Simulation summary

With CCSD(T)//ωB97X-D3(BJ), we obtain for the reaction POF3(g) + e⁻ → PF3⁻(g) + O(g) (remark: not checked against measurements) a thermodynamic threshold energy at 0 K of 6.03 eV.
Calculations on a C atom (bonded to 3 H and N; C-N 1.42 Å; one of 2 alike) of intact adsorbed HfCp(NMe2)3 on O-precovered Ru(0001) (0.25 ML, hcp sites, 2×2) (coverage 0.99 per nm²) with r2SCAN+rVV10 yield a smallest bonded C–H distance of 1.09 Å, a largest bond length d(C–H) of 1.16 Å and a height above the topmost non-hydrogen atom of the adsorbate-free surface of 1.6 Å.